{"compound": "SiO2 on Si(001)", "system": "Si dangling bond (backed by three Si, a model of the Pb1 centre) near the interface, 0.6 Å into the Si from interface 2, total charge 0, reaction: Si-H + NH3 → Si-NH2 + H2", "method": "RPBE", "remark": "one path at one site in one model; an end point may not be fully relaxed; the path dips below its start; not checked against measurements", "ΔE = E_final − E_initial [eV]": -0.80}
{"compound": "threefold-coordinated C atom (Si_3≡C•) near the interface of SiO₂ on polar 4H-SiC faces", "system": "0.8 Å into the 4H-SiC from interface 2, the C face, (000-1), of 4H-SiC against SiO2, total charge 0, reaction: C-H + HF → C-F + H2", "method": "HISS", "remark": "one path at one site in one model; not checked against measurements", "ΔE = E_final − E_initial [eV]": 2.26}